HSE gives CaNiO3 (Pm-3m) (remark: doubtful; without LO-TO splitting) a highest Γ-point phonon frequency of 572 cm-1. SevenNet-0 (machine-learned potential) predicts that cubic Pb₆SiO₈ (F-43m, cubic) (remark: without LO-TO splitting) has a highest Γ-point phonon frequency of 764 cm-1.